Simulation summary

La2Pd3Zn6(10-10) surface in P-62m, #189 (thickness t = 13.2 Å) was studied in GGA-PBEsol, where its surface energy equals 1.16 J/m².